Na2Zn2Se3 [C2/c], neutral Se vacancy, Se-rich; r²SCAN+rVV10; E_form 3.17 eV
AgCd₂GaSe₄ [I-42m, tetragonal], neutral Se vacancy (VSe), Se-rich limit; r²SCAN+rVV10; E_form 2.67 eV
K2NiP2 [Cmcm], neutral Ni vacancy, Ni-rich; r2SCAN; E_form 1.36 eV
thortveitite (Sc2Si2O7) [C2/m], neutral O vacancy, O-rich; HSE06; E_form 5.42 eV
AgIrS₂ [R-3m, rhombohedral], neutral S vacancy (VS), S-rich limit; r2SCAN; E_form 2.50 eV
pyrite-type zinc diselenide [Pa-3, cubic], neutral Zn vacancy (VZn), Zn-rich limit; r²SCAN+rVV10; E_form 1.79 eV
Dy₂Ni₃Si₅ [Ibam, orthorhombic], neutral Ni vacancy (VNi), Ni-rich limit; r2SCAN; E_form 2.12 eV
KSbTe₂ [R-3m, rhombohedral], neutral Sb vacancy (VSb), Sb-rich limit; r²SCAN+rVV10; E_form 2.50 eV
La₃B₂N₃ [P2/m, monoclinic], neutral N vacancy (VN), N-rich limit; r2SCAN; E_form 2.69 eV
Mg₅Au₂Cd₄ [C2/m, monoclinic], neutral Cd vacancy (VCd), Cd-rich limit; r2SCAN; E_form 0.42 eV
PbGa₂O₄ [Ama2, orthorhombic], neutral O vacancy (VO), O-rich limit; r2SCAN; E_form 3.86 eV
As₂Te₂S [P2₁/c, monoclinic], neutral S vacancy (VS), S-rich limit; r²SCAN+rVV10; E_form 1.04 eV
Sr₂MgTeO₆ [C2/m, monoclinic], neutral O vacancy (VO), O-rich limit; r²SCANh; E_form 3.86 eV
double perovskite Sr₂CoTeO₆, neutral O vacancy (VO), O-rich limit; r²SCAN+U; E_form 3.64 eV
potassium tetratitanate (K₂Ti₄O₉) [C2/m, monoclinic], neutral O vacancy (VO), O-rich limit; r2SCAN; E_form 5.71 eV
Ba3AlAs3 [Cmce], neutral Al vacancy, Al-rich; r2SCAN; E_form 3.19 eV
HgCd4Te5 [R3m], neutral Cd vacancy, Cd-rich; r²SCAN+rVV10; E_form 2.36 eV
Nd₂InTe [R-3m, rhombohedral], neutral In vacancy (VIn), In-rich limit; r²SCAN+rVV10; E_form 1.95 eV
Sc₄HfN₄ [R-3m, rhombohedral], neutral N vacancy (VN), N-rich limit; r2SCAN; E_form 4.42 eV
silver bismuth sulfide (AgBiS₂) [Pnma, orthorhombic], neutral S vacancy (VS), S-rich limit; r²SCAN+rVV10; E_form 1.53 eV
Mg₄VO₅ [I4/m, tetragonal], neutral vanadium vacancy (Vac_V), V-rich limit; r²SCAN+U; E_form 1.06 eV
silver orthosilicate (Ag₄SiO₄) [P4₂/n, tetragonal], neutral O vacancy (VO), O-rich limit; r2SCAN; E_form 3.30 eV
LaAuI [P-3m1], neutral I vacancy, I-rich; r²SCAN+rVV10; E_form 3.04 eV
Zn₅In₂Te₈ [I-4m2, tetragonal], neutral Te vacancy (VTe), Te-rich limit; r²SCAN+rVV10; E_form 2.19 eV